[DFT-PBE] rhombohedral ordered Ge0.125Si0.875C [R3m, #160]: electron effective mass = 0.47 electron masses